With r²SCAN+rVV10, we obtain for LaPdSb in P63/mmc an occupation n_5s per Sb atom of 1.5, an E$_{F}$-referenced center of mass of the occupied Sb 5s partial DOS of -10.14 eV, an occupation n_5p per Sb atom of 3.7 and an E$_{F}$-referenced center of mass of the occupied Sb 5p partial DOS of -3.20 eV.
With r2SCAN, we obtain for GeRuY$_{2}$ in Amm2, orthorhombic an occupation n_4p per Ge atom of 3.1 and an E$_{F}$-referenced center of mass of the occupied Ge 4p partial DOS of -2.61 eV.
Calculations on In$_{5}$La$_{6}$Sb in Immm, orthorhombic with r2SCAN yield an occupation n_5d per La atom of 2.2, an E$_{F}$-referenced center of mass of the occupied La 5d partial DOS of -1.84 eV, an occupation n_4f per La atom of 0.1, an E$_{F}$-referenced center of mass of the occupied La 4f partial DOS of -1.13 eV, an occupation n_5s per In atom of 1.2 and an E$_{F}$-referenced center of mass of the occupied In 5s partial DOS of -5.36 eV.
With r2SCAN, we obtain for AuFe$_{2}$O in Ima2, orthorhombic an occupation n_3d per Fe atom of 6.4, an E$_{F}$-referenced center of mass of the occupied Fe 3d partial DOS of -3.49 eV, an occupation n_5d per Au atom of 9.7, an E$_{F}$-referenced center of mass of the occupied Au 5d partial DOS of -4.66 eV, an occupation n_2p per O atom of 5.1 and an E$_{F}$-referenced center of mass of the occupied O 2p partial DOS of -6.33 eV.
With r2SCAN, we obtain for SrLa2Fe6Si6 in I4/mmm an occupation n_5d per La atom of 2.4, an E$_{F}$-referenced center of mass of the occupied La 5d partial DOS of -2.68 eV, an occupation n_4f per La atom of 0.2, an E$_{F}$-referenced center of mass of the occupied La 4f partial DOS of -1.85 eV, an occupation n_3d per Fe atom of 6.8 and an E$_{F}$-referenced center of mass of the occupied Fe 3d partial DOS of -2.39 eV.
With r2SCAN, we obtain for O$_{4}$SrTm$_{2}$ in Pnma, orthorhombic an occupation n_5d per Tm atom of 1.2, a mean energy of the filled thulium 5d states measured from the valence band edge of -2.11 eV, an occupation n_2p per O atom of 5.0 and a mean energy of the filled oxygen 2p states measured from the valence band edge of -1.48 eV.
Calculations on MgSe in R3m with r²SCAN+rVV10 yield an occupation n_4p per Se atom of 5.4 and a mean energy of the filled selenium 4p states measured from the valence band edge of -1.37 eV.
Calculations on NbO$_{6}$Pu in R-3, rhombohedral with r²SCAN+U yield an occupation n_2p per O atom of 4.5 and a mean energy of the filled oxygen 2p states measured from the valence band edge of -2.16 eV.
With r2SCAN, we obtain for Fe$_{2}$NbNi$_{8}$ in C2/m, monoclinic an occupation n_4d per Nb atom of 4.5, an E$_{F}$-referenced center of mass of the occupied Nb 4d partial DOS of -3.37 eV, an occupation n_3d per Fe atom of 6.6, an E$_{F}$-referenced center of mass of the occupied Fe 3d partial DOS of -3.51 eV, an occupation n_3d per Ni atom of 8.8 and an E$_{F}$-referenced center of mass of the occupied Ni 3d partial DOS of -2.26 eV.
With r2SCAN, we obtain for BaCa in P4/nmm an occupation n_5p per Ba atom of 6.0 and an E$_{F}$-referenced center of mass of the occupied Ba 5p partial DOS of -14.60 eV.
Calculations on HfInIrRu in F-43m, cubic with r2SCAN yield an occupation n_5d per Hf atom of 2.9, an E$_{F}$-referenced center of mass of the occupied Hf 5d partial DOS of -3.49 eV, an occupation n_4d per Ru atom of 7.5, an E$_{F}$-referenced center of mass of the occupied Ru 4d partial DOS of -2.59 eV, an occupation n_5d per Ir atom of 8.0 and an E$_{F}$-referenced center of mass of the occupied Ir 5d partial DOS of -3.49 eV.
With r2SCAN, we obtain for AlHf$_{2}$Pd$_{2}$ in P4/mbm, tetragonal an occupation n_5d per Hf atom of 2.9, an E$_{F}$-referenced center of mass of the occupied Hf 5d partial DOS of -2.68 eV, an occupation n_4d per Pd atom of 9.1, an E$_{F}$-referenced center of mass of the occupied Pd 4d partial DOS of -4.22 eV, an occupation n_3p per Al atom of 2.4 and an E$_{F}$-referenced center of mass of the occupied Al 3p partial DOS of -2.72 eV.